{"formula": "Zr2TaNbN4", "sg": "Cm", "case": "1 + 1 superlattice", "xc": "AM05", "ΔHf [eV atom⁻¹]": -1.7}